Computed values

Compound & System & Method & Remark & Ga 1s binding energy shift in the initial-state approximation, relative to the Ga mean in the pristine film [eV] & Ga 1s binding energy shift without final-state effects, relative to the same atom in the absence of the defect [eV] \\
\hline
InGaZnO4 (amorphous, low density, 5.53 g/cm³) & Ga atom (bonded to 4 O; 3.49 Å from the defect) at an O vacancy holding one H (charge +1; as H on metal; the missing O was bonded to 1 Ga and 2 Zn; nearest metals Zn at 2.1 Å, Ga at 2.2 Å, Zn at 2.5 Å, Zn at 3.3 Å and Ga at 3.8 Å) & r2SCAN & not checked against measurements; a learned potential made the glass; includes a lasting rearrangement of the glass; without the cell's charged background, about 0.2 eV higher per unit of positive charge; with the core hole its sign may differ & 0.20 & 0.26 \\
a-InGaO (In:Ga = 1:1) & Ga atom (bonded to 5 O; 3.24 Å from the defect) at an O vacancy holding one H (charge -1; as H on metal; the missing O was bonded to 3 In and 1 Ga; nearest metals In at 2.0 Å, Ga at 2.1 Å, In at 2.2 Å, In at 2.4 Å and Ga at 3.2 Å) & r2SCAN & not checked against measurements; a learned potential made the glass; it may ionize in a larger cell; metals trap two of the electrons, and in HSE06 such forms are almost never as stable as charge +1; without the cell's charged background, about 0.2 eV higher per unit of positive charge; with the core hole its sign may differ & 0.16 & -0.06 \\
amorphous In-Ga-Zn-O (In:Ga:Zn = 2:1:1) & Ga atom (bonded to 4 O; to 5 O without the defect; 2.25 Å from the defect) at an O vacancy (charge 0; the missing O was bonded to 2 Ga and 1 Zn; nearest metals Zn at 1.5 Å, Ga at 1.6 Å, Ga at 2.3 Å, Ga at 2.5 Å and Ga at 3.4 Å) & r2SCAN & not checked against measurements; a learned potential made the glass; with the core hole its sign may differ & 0.51 & 0.29 \\
amorphous In-Ga-Zn-O (In:Ga:Zn = 2:1:2) & Ga atom (bonded to 4 O; 2.69 Å from the defect) at an O vacancy (charge +2; the missing O was bonded to 1 In, 1 Ga and 1 Zn; nearest metals Zn at 2.3 Å, Ga at 2.7 Å, In at 3.0 Å, In at 3.1 Å and Ga at 3.4 Å) & r2SCAN & not checked against measurements; a learned potential made the glass; without the cell's charged background, about 0.2 eV higher per unit of positive charge; with the core hole its sign may differ & 0.31 & 0.50 \\
amorphous In-Ga-Zn-O (In:Ga:Zn = 3:1:2) & Ga atom (bonded to 4 O; 3.48 Å from the defect) at an O vacancy holding two H (charge +2; as one H on metal and a hydroxyl; the missing O was bonded to 1 In, 1 Ga and 2 Zn; nearest metals Zn at 1.7 Å, Ga at 2.0 Å, Zn at 2.1 Å, In at 3.0 Å and Ga at 3.4 Å) & r2SCAN & not checked against measurements; a learned potential made the glass; includes a lasting rearrangement of the glass; without the cell's charged background, about 0.2 eV higher per unit of positive charge; with the core hole its sign may differ & 0.09 & 0.02 \\
amorphous In-Ga-Zn-O (In:Ga:Zn = 1:4:1) & Ga atom (neighbours O at 1.84, 1.90, 1.94, 1.96 and 2.03 Å; nearest metal Ga at 2.92 Å; 2.51 Å from the defect) at interstitial H (charge +1; as a hydroxyl; nearest metals Ga at 2.5 Å, Ga at 2.5 Å, Ga at 2.7 Å, Ga at 2.7 Å and Ga at 2.8 Å) & r2SCAN & not checked against measurements; a learned potential made the glass; without the cell's charged background, about 0.2 eV higher per unit of positive charge; with the core hole its sign may differ & 0.24 & 0.66 \\
a-InGaO (In:Ga = 3:1) & Ga atom (bonded to 5 O; 3.46 Å from the defect) at interstitial H (charge -1; as H on metal; nearest metals In at 1.8 Å, In at 2.0 Å, Ga at 3.3 Å, Ga at 3.4 Å and Ga at 3.5 Å) & r2SCAN & not checked against measurements; a learned potential made the glass; usually not the lowest form at this charge; includes a lasting rearrangement of the glass; without the cell's charged background, about 0.2 eV higher per unit of positive charge; with the core hole its sign may differ & -0.25 & -0.16 \\
a-GaZnO (Ga:Zn = 5:1) & Ga atom (bonded to 4 O and 1 H; to 4 O without the defect; 2.04 Å from the defect) at interstitial H (charge -1; as H on metal; nearest metals Ga at 1.5 Å, Ga at 2.0 Å, Ga at 3.2 Å, Zn at 3.3 Å and Ga at 3.6 Å) & r2SCAN & not checked against measurements; a learned potential made the glass; usually not the lowest form at this charge; includes a lasting rearrangement of the glass; without the cell's charged background, about 0.2 eV higher per unit of positive charge; with the core hole its sign may differ & -0.01 & 0.00 \\